Calculated properties

Task: estimate the PBE+D3(BJ) result for CdSnO2 in I4mm.
Answer: mean atomic volume 18.4 Å³ per atom

Task: estimate the PBE result for HfSiW2O10 in Pmm2, #25 (on the lattice of HfGeW2O10) (remark: doubtful).
Answer: density of states within about 0.4 eV of the Fermi energy 0.082 states/eV per atom

Task: estimate the revPBE result for KAg3O2 in P-3m1, #164.
Answer: orientationally averaged effective hole mass (harmonic average) 0.881 m₀

Q: What does PBEsol give for orthorhombic dinickel germanide?
A: The mean atomic volume is 11.4 Å³ per atom.

Q: What does TPSS give for ScGa2AlO6 in R3, #146 (remark: doubtful: it includes the strain energy of another functional's geometry)?
A: The E_form is -2.61 eV per atom.

Q: What does MACE-MPA-0 (machine-learned potential) give for La3LuO4Cl4 in I4mm, #107?
A: The E_form is -3.27 eV per atom.

Q: What does TPSS give for Al5BN6 in R3, #146?
A: The calculated energy gap is 4.50 eV.

Task: estimate the PBE result for TiSiCSn in R3m.
Answer: calculated energy gap 0.00 eV